GGA-PBEsol gives the Au contact to GaP(110) with 1 monolayers of interfacial AlP a separation work of 2.22 J/m².